Calculated properties

r2SCAN+rVV10 gives tetragonal (P42/nmc) ZrO2 with Be on 3.12% of the cation sites and compensating vacancies on 1.56% of the O sites (clamped to the polar phase's (111) plane at 0% biaxial strain, in its own lowest orientation, one quasi-random Zr31BeO63 cell) an average Bader charge per Be atom of 1.77 e, an average Bader charge per Zr atom of 2.69 e and an average Bader charge per O atom of -1.35 e.

r2SCAN+rVV10 gives monoclinic (P21/c) HfO2 with Be on 3.12% of the cation sites and compensating vacancies on 1.56% of the O sites (clamped to the polar phase's (111) plane at 0% biaxial strain, in its own lowest orientation, one quasi-random Hf31BeO63 cell) (remark: the monoclinic phase is strongly distorted) an average Bader charge per Be atom of 1.76 e, an average Bader charge per Hf atom of 2.73 e and an average Bader charge per O atom of -1.37 e.